First-principles data

When In on Zn's site next to N on Se's site in zinc-blende ZnSe (F-43m) (charge 0, atom: Zn with 1 N at 1.99 Å and 3 Se at 2.51 to 2.54 Å, 2.0 Å from the defect) is calculated with r2SCAN ΔSCF (remark: such values missed their lab check, which had only other elements), the core-level Zn 2p binding-energy shift (relative to the perfect crystal) is -0.25 eV, the initial-state part of the Zn 2p shift (relative to the perfect crystal) is -0.33 eV and the final-state (screening) part of the Zn 2p shift (relative to the perfect crystal) is 0.08 eV.
We ran r2SCAN ΔSCF on a Zn atom (neighbours O at 1.89, 1.90 and 1.91 Å; nearest metal Zn at 2.85 Å; 3.72 Å from the defect) at an O vacancy (charge +2; the missing O was bonded to 1 In and 3 Zn; nearest metals Zn at 1.7 Å, Zn at 1.9 Å, Zn at 2.5 Å, In at 2.7 Å and Zn at 3.3 Å) in amorphous indium zinc oxide with an atomic In:Zn ratio of 1:5 (remark: not checked against measurements; a learned potential made the glass; includes a lasting rearrangement of the glass; without the cell's charged background, about 0.2 eV higher per unit of positive charge) and found that its core-level Zn 2p binding-energy shift (relative to its element's mean in the defect-free film) is 0.85 eV.
We ran r2SCAN ΔSCF on a Zn atom (neighbours O at 1.90, 1.96, 2.03 and 2.06 Å; nearest metal Ga at 2.75 Å; 2.36 Å from the defect) at interstitial H (charge +1; as a hydroxyl; nearest metals Zn at 2.4 Å, Zn at 2.4 Å, Zn at 2.6 Å, Ga at 2.8 Å and Zn at 2.8 Å) in amorphous In-Ga-Zn oxide (In:Ga:Zn = 1:3:6) (remark: not checked against measurements; a learned potential made the glass; includes a lasting rearrangement of the glass; without the cell's charged background, about 0.2 eV higher per unit of positive charge) and found that its core-level Zn 2p binding-energy shift (relative to its element's mean in the defect-free film) is 0.26 eV.
When a Zn atom (with a share of the trapped electrons; neighbours O at 1.97, 2.06 and 2.10 Å; nearest metal Ga at 2.45 Å; 2.72 Å from the defect) at interstitial H (charge -1; as a hydroxyl; nearest metals Zn at 2.6 Å, Zn at 2.7 Å, In at 3.0 Å, Ga at 3.5 Å and In at 3.8 Å) in amorphous InGaZnO4 of low density (4.75 g/cm³) is calculated with HSE06 ΔSCF on r2SCAN geometries (remark: not checked against measurements; a learned potential made the glass; the structure isn't a minimum in HSE06; metals trap two of the electrons, and in HSE06 such forms are almost never as stable as charge +1; includes a lasting rearrangement of the glass; without the cell's charged background, about 0.2 eV higher per unit of positive charge), the core-level Zn 2p binding-energy shift (relative to its element's mean in the defect-free film) is -0.11 eV.
When a Zn atom (neighbours O at 1.96, 2.01, 2.02 and 2.03 Å; nearest metal Zn at 2.80 Å; 1.61 Å from the defect) at an O vacancy (charge +2; the missing O was bonded to 2 Ga and 1 Zn; nearest metals Zn at 1.6 Å, Ga at 2.2 Å, Ga at 2.6 Å, Zn at 3.2 Å and Ga at 3.3 Å) in amorphous gallium zinc oxide with an atomic Ga:Zn ratio of 1:1 is calculated with r2SCAN ΔSCF (remark: not checked against measurements; a learned potential made the glass; includes a lasting rearrangement of the glass; without the cell's charged background, about 0.2 eV higher per unit of positive charge), the core-level Zn 2p binding-energy shift (relative to its element's mean in the defect-free film) is 0.71 eV.
We ran HSE06 ΔSCF on r2SCAN geometries on a complex of Si at the In position and Zn at the Ga position in CuAu-type InGaAs2 (In and Ga in alternate (001) planes (the real alloy is mostly random), charge 0, atom: Zn with 4 As at 2.46 to 2.54 Å, part of the defect) (remark: such values missed their lab check, which had only other elements; one k-point can split like atoms by about 0.3 eV) and found that its core-level Zn 2p binding-energy shift (relative to Zn on Ga's site at charge -1) is 0.28 eV.
We ran r2SCAN ΔSCF on HSE06 geometries on a Zn atom (bonded to 2 O at 2.07 to 2.19 Å and 1 Hf at 3.23 Å; 1.7 Å from the defect's centre; 1.9 Å into the amorphous HfO2 from the interface) at an O vacancy (charge 0; 3.1 Å into the amorphous HfO2 from the interface) in a stack of HfO2 on InGaZn4O7 (both amorphous) (remark: atoms' shifts narrowly missed their lab check; one small model of the interface; includes a wider rearrangement of the stack) and found that its core-level Zn 2p binding-energy shift (relative to the same atom without the defect) is -0.49 eV.
We ran LAK ΔSCF on r2SCAN geometries on a Zn atom (neighbours O at 1.94, 1.95, 2.05 and 2.39 Å; H at 1.67 Å; nearest metal Zn at 2.93 Å; 1.67 Å from the defect) at interstitial H (charge -1; as H on metal; nearest metals Zn at 1.7 Å, Ga at 2.0 Å, In at 2.2 Å, In at 2.3 Å and Zn at 2.9 Å) in amorphous In-Ga-Zn-O (In:Ga:Zn = 2:3:1) (remark: not checked against measurements; a learned potential made the glass; usually not the lowest form at this charge; without the cell's charged background, about 0.2 eV higher per unit of positive charge) and found that its core-level Zn 2p binding-energy shift (relative to its element's mean in the defect-free film) is -0.37 eV.
We ran r2SCAN ΔSCF on a Zn atom (neighbours O at 1.98, 1.98 and 1.99 Å; H at 1.67 Å; nearest metal Zn at 3.15 Å; 1.67 Å from the defect) at an O vacancy with one H 2.4 Å away (charge -1; as H on metal; the missing O was bonded to 1 In, 1 Ga and 2 Zn; the metals nearest to the vacant site are In at 1.7 Å, In at 1.9 Å, Ga at 2.5 Å, In at 2.5 Å and In at 3.4 Å) in amorphous In-Ga-Zn-O (In:Ga:Zn = 3:2:1) (remark: not checked against measurements; a learned potential made the glass; it may ionize in a larger cell; metals trap two of the electrons, and in HSE06 such forms are almost never as stable as charge +1; without the cell's charged background, about 0.2 eV higher per unit of positive charge) and found that its core-level Zn 2p binding-energy shift (relative to its element's mean in the defect-free film) is 0.01 eV.
When a Zn atom (neighbours O at 1.95, 2.01, 2.18 and 2.44 Å; H at 1.63 Å; nearest metal Zn at 2.65 Å; 1.63 Å from the defect) at interstitial H (charge -1; as H on metal; nearest metals Zn at 1.6 Å, Zn at 1.7 Å, In at 2.8 Å, Zn at 2.8 Å and Zn at 3.3 Å) in amorphous indium zinc oxide with an atomic In:Zn ratio of 1:2 is calculated with LAK ΔSCF on r2SCAN geometries (remark: not checked against measurements; a learned potential made the glass; usually not the lowest form at this charge; without the cell's charged background, about 0.2 eV higher per unit of positive charge), the core-level Zn 2p binding-energy shift (relative to its element's mean in the defect-free film) is 0.47 eV.
We ran HSE06 ΔSCF on r2SCAN geometries on a Zn atom (with a share of the trapped electrons; neighbours O at 1.90, 1.94 and 2.04 Å; nearest metal In at 2.53 Å; 2.26 Å from the defect) at interstitial H (charge -1; as a hydroxyl; nearest metals Zn at 2.3 Å, Zn at 2.4 Å, Zn at 2.5 Å, In at 2.5 Å and Zn at 2.8 Å) in amorphous In-Ga-Zn-O (In:Ga:Zn = 5:1:6) (remark: not checked against measurements; a learned potential made the glass; it may ionize in a larger cell; metals trap two of the electrons, and in HSE06 such forms are almost never as stable as charge +1; without the cell's charged background, about 0.2 eV higher per unit of positive charge) and found that its core-level Zn 2p binding-energy shift (relative to its element's mean in the defect-free film) is -0.30 eV.
We ran HSE06 ΔSCF on r2SCAN geometries on a Zn atom (with a share of the trapped electrons; neighbours O at 1.91, 1.99 and 1.99 Å; nearest metal In at 2.62 Å; 4.74 Å from the defect) at interstitial H (charge -1; as a hydroxyl; nearest metals Zn at 2.3 Å, Zn at 2.5 Å, Zn at 2.7 Å, In at 2.7 Å and In at 2.7 Å) in amorphous indium zinc oxide with an atomic In:Zn ratio of 1:3 (remark: not checked against measurements; a learned potential made the glass; it may ionize in a larger cell; metals trap two of the electrons, and in HSE06 such forms are almost never as stable as charge +1; without the cell's charged background, about 0.2 eV higher per unit of positive charge) and found that its core-level Zn 2p binding-energy shift (relative to its element's mean in the defect-free film) is -0.02 eV.
When a Zn atom (bonded to 4 O at 1.92 to 2.26 Å; 2.6 Å from the defect's centre; 0.9 Å into the amorphous In3GaZn2O8 from the interface) at an O vacancy (charge +2; 0.4 Å into the amorphous Al2O3 from the interface) in a stack of Al2O3 on In3GaZn2O8 (both amorphous) is calculated with r2SCAN ΔSCF on HSE06 geometries (remark: atoms' shifts narrowly missed their lab check; one small model of the interface; includes a wider rearrangement of the stack), the core-level Zn 2p binding-energy shift (relative to the mean line inside the amorphous In3GaZn2O8 without the defect) is 0.99 eV.
When a Zn atom (neighbours O at 1.95, 1.99 and 2.19 Å; H at 1.57 Å; nearest metal Ga at 2.84 Å; 1.57 Å from the defect) at an O vacancy holding one H (charge -1; as H on metal; the missing O was bonded to 2 Ga and 1 Zn; nearest metals Ga at 1.5 Å, Ga at 1.6 Å, Zn at 2.0 Å, Ga at 3.5 Å and Zn at 3.5 Å) in amorphous In-Ga-Zn-O (In:Ga:Zn = 1:3:2) is calculated with r2SCAN ΔSCF (remark: not checked against measurements; a learned potential made the glass; metals trap two of the electrons, and in HSE06 such forms are almost never as stable as charge +1; without the cell's charged background, about 0.2 eV higher per unit of positive charge), the core-level Zn 2p binding-energy shift (relative to its element's mean in the defect-free film) is -0.06 eV.
When a Zn atom (neighbours O at 1.95, 1.97, 2.01 and 2.14 Å; nearest metal In at 3.12 Å) in amorphous indium zinc oxide with an atomic In:Zn ratio of 2:1 (pristine, quenched model 7) is calculated with LAK ΔSCF on r2SCAN geometries (remark: not checked against measurements; a learned potential made the glass), the core-level Zn 2p binding-energy shift (relative to its element's mean in the defect-free film) is 0.09 eV.
We ran r2SCAN ΔSCF on a Zn atom (neighbours O at 1.86, 1.99 and 2.07 Å; H at 1.67 Å; nearest metal Zn at 2.56 Å; 1.67 Å from the defect) at an O vacancy holding two H (charge 0; as two H on metals; the missing O was bonded to 1 Ga and 3 Zn; nearest metals Zn at 2.0 Å, Ga at 2.2 Å, Zn at 2.3 Å, Zn at 2.3 Å and Ga at 3.3 Å) in amorphous gallium zinc oxide with an atomic Ga:Zn ratio of 1:2 (remark: not checked against measurements; a learned potential made the glass) and found that its core-level Zn 2p binding-energy shift (relative to its element's mean in the defect-free film) is 0.44 eV.
We ran LAK ΔSCF on r2SCAN geometries on the nearest metal to an H on metal at an O vacancy holding one H (charge -1; with two electrons trapped on metals) in amorphous In-Ga-Zn-O (In:Ga:Zn = 2:1:3) (remark: not checked against measurements; a learned potential made the glass; without the cell's charged background, about 0.2 eV higher per unit of positive charge; most sites may ionize in a larger cell; some sites aren't minima in HSE06; some sites include a lasting rearrangement of the glass; most sites are probably less stable than at charge +1) and found that its core-level Zn 2p binding-energy shift (relative to its element's mean in the defect-free film, mean over the 3 sites where it's bonded to 4 O and 1 H) is -0.07 eV.
We ran PBEsol ΔSCF on HSE06 geometries on a Zn atom (bonded to 4 O at 1.89 to 2.21 Å; 2.1 Å from the defect's centre; 0.3 Å into the amorphous InGaZn4O7 from the interface) at an O vacancy (charge +2; 0.1 Å into the amorphous Al2O3 from the interface) in a stack of Al2O3 on InGaZn4O7 (both amorphous) (remark: atoms' shifts narrowly missed their lab check; one small model of the interface; includes a wider rearrangement of the stack) and found that its core-level Zn 2p binding-energy shift (relative to the mean line inside the amorphous InGaZn4O7 without the defect) is 1.39 eV, its initial-state part of the Zn 2p shift (relative to the mean line inside the amorphous InGaZn4O7 without the defect) is 1.39 eV and its final-state (screening) part of the Zn 2p shift (relative to the mean line inside the amorphous InGaZn4O7 without the defect) is 0.00 eV.
We ran r2SCAN ΔSCF on a Zn atom (neighbours O at 1.97, 1.99 and 2.00 Å; H at 1.58 Å; nearest metal Zn at 2.91 Å; 1.58 Å from the defect) at an O vacancy holding one H (charge -1; as H on metal; the missing O was bonded to 1 In, 1 Ga and 2 Zn; nearest metals In at 1.7 Å, Zn at 2.1 Å, Zn at 2.2 Å, Ga at 2.6 Å and Ga at 3.5 Å) in amorphous In-Ga-Zn-O (In:Ga:Zn = 1:1:2) (remark: not checked against measurements; a learned potential made the glass; metals trap two of the electrons, and in HSE06 such forms are almost never as stable as charge +1; without the cell's charged background, about 0.2 eV higher per unit of positive charge) and found that its core-level Zn 2p binding-energy shift (relative to its element's mean in the defect-free film) is 0.33 eV.
We ran HSE06 ΔSCF on r2SCAN geometries on a Zn atom (neighbours O at 1.90, 1.91, 2.02 and 2.04 Å; nearest metal Zn at 2.86 Å; 2.56 Å from the defect) at interstitial H (charge +1; as a hydroxyl; nearest metals Zn at 2.3 Å, Zn at 2.4 Å, Zn at 2.6 Å, In at 2.8 Å and Zn at 3.0 Å) in amorphous In-Ga-Zn-O (In:Ga:Zn = 5:1:3) (remark: not checked against measurements; a learned potential made the glass; without the cell's charged background, about 0.2 eV higher per unit of positive charge) and found that its core-level Zn 2p binding-energy shift (relative to its element's mean in the defect-free film) is 0.28 eV.
When a metal with a share of the trapped electrons at an O vacancy holding one H (charge -1; with two electrons trapped on metals) in amorphous In-Ga-Zn-O (In:Ga:Zn = 3:1:1) is calculated with LAK ΔSCF on r2SCAN geometries (remark: not checked against measurements; a learned potential made the glass; without the cell's charged background, about 0.2 eV higher per unit of positive charge; most sites may ionize in a larger cell; some sites include a lasting rearrangement of the glass; most sites are probably less stable than at charge +1), the core-level Zn 2p binding-energy shift (relative to its element's mean in the defect-free film, mean over 5 sites where that is Zn) is -0.01 eV, the core-level Zn 2p binding-energy shift (relative to its element's mean in the defect-free film, lowest of 5 sites where that is Zn) is -0.17 eV and the core-level Zn 2p binding-energy shift (relative to its element's mean in the defect-free film, highest of 5 sites where that is Zn) is 0.23 eV.
We ran HSE06 ΔSCF on a Zn atom (bonded to 4 O at 1.86 to 2.02 Å; 2.0 Å from the defect's centre; 1.9 Å into the amorphous In3GaZn2O8 from the interface) at N on O's site with added H (charge +5; spin moment 1 μB; 1.8 Å into the amorphous In3GaZn2O8 from the interface) in a stack of HfO2 on In3GaZn2O8 (both amorphous) (remark: atoms' shifts narrowly missed their lab check; one small model of the interface; the mean of any spin-split line; includes a wider rearrangement of the stack; atoms move off their sites) and found that its core-level Zn 2p binding-energy shift (relative to the mean line inside the amorphous In3GaZn2O8 without the defect) is 1.00 eV.
When a Zn atom (with a share of the trapped electrons; neighbours O at 1.97, 2.11 and 2.15 Å; nearest metal Ga at 2.58 Å; 1.71 Å from the defect) at an O vacancy holding one H (charge -1; as H on metal; the missing O was bonded to 1 In, 1 Ga and 1 Zn; nearest metals Ga at 1.6 Å, Zn at 1.7 Å, In at 2.5 Å, Zn at 3.2 Å and Ga at 3.2 Å) in amorphous In-Ga-Zn oxide (In:Ga:Zn = 1:2:1) is calculated with LAK ΔSCF on r2SCAN geometries (remark: not checked against measurements; a learned potential made the glass; metals trap two of the electrons, and in HSE06 such forms are almost never as stable as charge +1; without the cell's charged background, about 0.2 eV higher per unit of positive charge), the core-level Zn 2p binding-energy shift (relative to its element's mean in the defect-free film) is -0.25 eV.
We ran HSE06 ΔSCF on r2SCAN geometries on a Zn atom (neighbours O at 1.83, 1.88 and 1.90 Å; nearest metal Zn at 2.90 Å; 2.32 Å from the defect) at an O vacancy (charge +2; the missing O was bonded to 4 Zn; nearest metals Zn at 1.9 Å, Zn at 2.0 Å, Zn at 2.3 Å, Zn at 2.4 Å and Ga at 2.9 Å) in amorphous gallium zinc oxide with an atomic Ga:Zn ratio of 1:5 (remark: not checked against measurements; a learned potential made the glass; without the cell's charged background, about 0.2 eV higher per unit of positive charge) and found that its core-level Zn 2p binding-energy shift (relative to its element's mean in the defect-free film) is 0.95 eV.